| Crystal | Symmetry | Case | Theory | Remark | Result |
|---|---|---|---|---|---|
| InGaZnO4 | P2/m | Mn on Ga's site, Ga and Zn ordered in rows, charge +1, spin 3/2, about Cs symmetry, nucleus: O with 1 Mn at 1.85 Å, 1 Ga at 1.90 Å and 1 Zn at 2.07 Å, 1.85 Å from the atom with the most spin, mean of 2 alike | r2SCAN on HSE06 geometries | in a test radical the isotropic part was over 25% off the all-electron value | isotropic ¹⁷O hyperfine coupling a -13.1 MHz; axial ¹⁷O hyperfine coupling b (A∥ = a + 2b) 4.25 MHz |
| clean Si0.75Ge0.25(001)-2×1 | - | band of the bend of SiH bonded to Ge and two Si (2 modes per cell) at the reacting site after the step Si2H6(g) → Si2H5* + H* (at the two atoms of one dimer (bare Si and bare Si)), 2.4 nm² surface cell | rev-vdW-DF2 | the product may have lower forms | harmonic wavenumber (intensity-weighted mean) 587 cm-1 |
| monoclinic HfO2 | P21/c | La on Hf's site next to a vacancy of O, on the O site with 3 Hf neighbours at a mean 2.08 Å, net spin 1 μB at charge +2 and 0 μB at charge +1 | DD-r2SCAN | - | mass-weighted displacement ΔQ between the charge states (+2/+1) 3.60 amu^½ Å; largest displacement of an atom between the charge states (+2/+1) 0.27 Å |
| AlN:In (33.3 cat%), layered hexagonal structure with the layers fixed flat | - | pinned to the wurtzite polymorph's (0001) surface mesh, biaxial in-plane strain of -2%, cation disorder from a single Al32In16N48 SQS | r2SCAN+rVV10 | not checked against measurements | energy relative to the wurtzite film 654.6 meV per formula unit |
| amorphous TiO2 with 4.1 OH per nm² | - | bis(ethylcyclopentadienyl)ruthenium adsorbed on a full inhibitor layer of pyridine (bound by pyridine + H* → C5H6N*; 1.4 per nm²), less one molecule per cell,, 1.46 nm² cell, gas at 10 Pa | transition-state theory on r2SCAN+rVV10 | not checked against measurements; one patch of a glass that a learned potential made; with estimated vibrations | log10 of the equilibrium fractional coverage by the intact molecule, ignoring reactions (250 °C) -5.6 |
| clean TiN(100) | - | C6H6 adsorbed, surface cell area 1.16 nm² | rev-vdW-DF2//r2SCAN+rVV10 | not checked against measurements | molecular adsorption energy (negative if bound) -0.64 eV |
| bromellite (BeO) | - | Si dopant on a Be site, charge state +2 | hybrid DFT (HSE06) | - | on-site force constant of Si (softest direction) 44.6 eV/Å²; on-site force constant of Si (intermediate direction) 49.8 eV/Å²; on-site force constant of Si (stiffest direction) 49.8 eV/Å² |
| porous organosilicate glass (SiCOH) with two methyl groups to three Si (modelled as Si27C18O45H54) | - | one Kr atom, at one cell's bottleneck, centred 2.64 Å from the nearest atom of the undisturbed glass, closest contact Kr to H 2.87 Å | r2SCAN on r2SCAN+rVV10 geometries | not checked against measurements; the glass is a bond-switching model; a lower path may be missing; the top is approximate, as no saddle converged | barrier to permeation (highest point of the easiest path through the glass, relative to the free gas) 0.00 eV; barrier to diffusion (highest point of the easiest path through the glass, relative to the lowest site) 0.07 eV |
| aqueous cleavage of the Si-O bond of Si(OH)-O at a bridgehead of the cage Si(OSiH2O)3SiH (a cluster model of SiO2) by OH⁻ | - | 3 extra explicit H2O, [etchant] = 1 M, associative pathway | r2SCAN-D4/SMD//B3LYP-D4 | this method missed its lab check | Gibbs energy barrier at 25 °C (largest rise from the reactants or any minimum reached first) 58.0 kJ/mol; log10 of the Eyring rate per bond in s⁻¹ (25 °C, 1 mol/L of etchant) 2.6 |
| hexafluorobutadiene adsorbed on bare Ru(0001) | - | coverage 0.99 per nm², intact | vdW-DF2 | - | shortest bond from adsorbate C to surface Ru 2.13 Å |
| the aqueous cleavage of the Al-O bond of Al(OH)2(H2O)-OSi(OH)3 (a cluster model of a silicate of Al) by HF | - | 3 further explicit waters, etchant at 1 mol/L, a path on which the metal first binds the new group | LC-ωPBE-D3(BJ)/SMD//B3LYP-D4 | this method missed its lab check; includes the metal's uptake of water; the metal may hold too few waters; forms with a further bridge, which can be much lower, were left out | Gibbs energy of the product complex relative to the separated reactants (25 °C) -23.4 kJ/mol |
| BBr3 + SiCl2 → BBr2SiBrCl2 (insertion, gas phase) | - | - | transition-state theory with Eckart tunneling on ωB97M-V//ωB97X-D3(BJ) | this method missed its lab check on rates; overstated, as the saddle lies below the reactants; may be far slower at low pressure | log10 of the reaction probability per collision (100 °C, high-pressure limit) -4.7; log10 of the reaction probability per collision (200 °C, high-pressure limit) -4.8; log10 of the reaction probability per collision (300 °C, high-pressure limit) -4.9; log10 of the reaction probability per collision (400 °C, high-pressure limit) -4.9 |